MACE-MPA-0 (machine-learned potential) gives the neutral Na vacancy (VNa) in AcNaTe2 (#166) (28-site supercell, all Δμ = 0 relative to the elemental phases) a ΔEf of 1.9 eV.
BEEF-vdW predicts that a neutral native In interstitial (In_i) in In2La6C (#225) (36-site supercell, all Δμ = 0 relative to the elemental phases) (remark: doubtful: it includes the strain energy of another functional's geometry) has a ΔEf of 0.9 eV.
LDA predicts that the neutral Pb vacancy (VPb) (site 1 of 3) in Sn3Pb3S4Se2 (#156) (36-site supercell, all Δμ = 0 relative to the elemental phases) (remark: doubtful: it includes the strain energy of another functional's geometry) has a ΔEf of 1.6 eV.
SevenNet-l3i5 (machine-learned potential) predicts that the neutral Ga vacancy (VGa) in GaAuZr4N2 (#187) (32-site supercell, all Δμ = 0 relative to the elemental phases) has a ΔEf of 2.2 eV.
PET-OMat-S (machine-learned potential) predicts that the neutral Si vacancy (VSi) (5-fold site) in ZnPd4Y2Si3 (#115) (30-site supercell, all Δμ = 0 relative to the elemental phases) has a ΔEf of 1.4 eV.
r²SCAN+rVV10 predicts that the neutral B vacancy (VB) (3-fold site) in Co2TiB4 (#71) (35-site supercell, all Δμ = 0 relative to the elemental phases) has a ΔEf of 2.5 eV.
r²SCAN gives a neutral Si vacancy (site 11 of 12) in Si6C (R3m) (42-atom cell, Si-rich) a ΔEf of 2.8 eV.
BEEF-vdW predicts that a neutral S vacancy (site 6 of 7) in Nb2Mo2S7Se (Pm) (24-atom cell, from the pure elements) (remark: doubtful: it includes the strain energy of another functional's geometry) has a ΔEf of 2.7 eV.